Simulation summary

Compound	Case	Method	Remark	Solution energy (taking up monoclinic NbON and giving off monoclinic HfO2) [eV per Nb]
Pca2_1 HfO2 (001) slab in vacuum (6 cation layers)	polar axis c, 1×2 cell, with 2 × (OH⁻ added on the positive face and H⁺ added on the negative face), doped with 1 Nb for Hf and 1 N for O per 52 Å² cell, dopants in the outermost cation layer at the polarization's positive face	r²SCAN on r²SCAN+rVV10 geometries	not checked against measurements; includes a lasting rearrangement of the host	-0.715